First-principles data

crystal  space group  case  functional  cell volume per atom [Å^3/atom]
AlAs2Ga3Sb2  R3m, rhombohedral  +2% uniaxial strain along [1-100]  Hartree-Fock  27.3